Calculated properties

In3NPSb (space group P3m1, trigonal) by PET-OMat-S (machine-learned potential) → K0 53 GPa
Th2N2BrCl (space group P4mm), 1 + 1 superlattice by r²SCAN+SOC → formation energy -2.36 eV atom⁻¹